Simulation summary

When In2Se3-oct on GeH is calculated with r²SCAN+rVV10 with HSE06 band edges (remark: unreliable, as it has next to no gap; this method failed a lab check: barrier for holes), the valence band offset (GeH relative to In2Se3-oct) is 1.29 eV.
When the orthorhombic LaYO3 (100)/cubic GaAs (100) interface is calculated with r²SCAN+rVV10, the ideal work of separation (W_sep) is 1.05 J/m², the shortest interatomic distance across the interface is 1.88 angstrom and the interface dipole potential is -1.53 eV.
When cubic CdS (100)/orthorhombic BaB2Se6 (001) is calculated with r²SCAN+rVV10 with HSE06 band edges, the valence band offset (CdS relative to BaB2Se6) is 0.380 eV and the conduction band offset (CdS relative to BaB2Se6) is -0.100 eV.
We ran r²SCAN+rVV10 on the hexagonal LiNbO2 (0001)/orthorhombic Ca2Si (001) interface, lattice match 2 and found that its ideal work of separation (W_sep) is 0.901 J/m², its shortest interatomic distance across the interface is 2.37 angstrom and its interface dipole potential is -2.05 eV.
We ran r²SCAN+rVV10 on the cubic TiC (100)/trigonal CaMg2As2 (0001) interface, lattice match 2 (remark: this method failed a lab check: work of separation) and found that its ideal work of separation (W_sep) is 0.971 J/m².
When the cubic Nb3Pt (110)/cubic VN (100) interface is calculated with r²SCAN+rVV10, the ideal work of separation (W_sep) is 3.85 J/m², the shortest interatomic distance across the interface is 2.00 angstrom and the contact potential difference V_CPD is 0.299 eV.
We ran r²SCAN+rVV10 with HSE06 band edges on cubic CeO2 (111)/cubic GaAs (111)A, lattice match 3 and found that its valence band offset (CeO2 relative to GaAs) is -2.64 eV and its conduction band offset (CeO2 relative to GaAs) is -0.467 eV.
We ran r2SCAN on WAlSi (P3212, trigonal) and found that its shear modulus is 139 GPa and its Young's modulus E is 341 GPa.